Compound	System	Functional	Remark	Mean harmonic wavenumber weighted by IR intensity [cm⁻¹]	Harmonic wavenumber with deuterium substituted for hydrogen [cm⁻¹]
α-cristobalite SiO2(101) with 4.9 single silanols per nm²	band of the O-H stretch of weakly hydrogen-bonded OH bonded to Si (the higher in wavenumber of 2 such; 2 modes per cell) at the reacting site before the step Hf-O-H* + HfCl4 → Hf-O-HfCl3* + HCl (earlier: HfCl4 binds at O-H and loses Cl as HCl, then H2O replaces the grafted group's Cl with OH, releasing HCl (three times)), 1.6 nm² cell	r2SCAN+rVV10	such values missed their lab check in r2SCAN+rVV10	3762	2740